We ran r2SCAN+U+rVV10 shifted to the HSE06 gap on Cs₃HgMn₂Br₉ (No. 160) and found that its n(E ⊥ c) at 589 nm is 2.02 and its refractive index along the c axis at 589 nm is 2.00.